When undoped AgGaSe2 (chalcopyrite, I-42d) is measured, the band gap is 1.83 eV (300 K). The Cu_Ga defect in chalcopyrite silver gallium selenide (sublattice concentration 1/8) was studied in HSE06 (remark: doubtful), where its calculated largest gap near EF equals 1.209 eV, its total magnetic moment per cell equals 0.250 μ_B and its maximum atom-resolved spin moment equals 0.067 μ_B. The S_N defect (next to 4 In and 2 Sc) in YSc2In3N6 (space group Pmmm) (sublattice concentration 1/24) was studied in HSE06, where its calculated largest gap near EF equals 0.961 eV and its calculated energy gap between occupied and unoccupied states equals 0.000 eV. The Sb_Se defect (site 4 of 4) in ordered W0.75Mo0.25Se2 (space group P-6m2) (sublattice concentration 1/24) was studied in LDA, where its calculated largest gap near EF equals 0.614 eV and its calculated energy gap between occupied and unoccupied states equals 0.000 eV. Within SOGGA11, ordered GaP0.375As0.375Sb0.25 (space group Amm2) is found to have a calculated largest gap near EF of 0.206 eV and a calculated energy gap between occupied and unoccupied states of 0.206 eV. Within HSE06, a neutral Te-on-Cd antisite (site 4 of 4) in Cd4Zn4S7Te (space group Pm) (32-atom cell) is found to have a calculated largest gap near EF of 1.482 eV and a calculated energy gap between occupied and unoccupied states of 1.482 eV. The Te_As defect (next to 2 Ga and 2 In) in InGa5P4As2 (space group Pm) (sublattice concentration 1/4) was studied in r2SCAN, where its calculated largest gap near EF equals 1.089 eV and its calculated energy gap between occupied and unoccupied states equals 0.000 eV. Within PBEsol, a neutral Ag vacancy (site 9 of 9) in Ag9BS6 (space group P1) (32-atom cell) is found to have a calculated largest gap near EF of 0.388 eV and a calculated energy gap between occupied and unoccupied states of 0.000 eV. Within HSE06, the Fe_Pt defect (next to 3 S and 3 Se) in a sheet of VPt3S4Se4 (sublattice concentration 1/9) is found to have a calculated largest gap near EF of 0.697 eV, a calculated energy gap between occupied and unoccupied states of 0.697 eV, a total magnetic moment per cell of 3 μ_B and a maximum atom-resolved spin moment of 1.338 μ_B.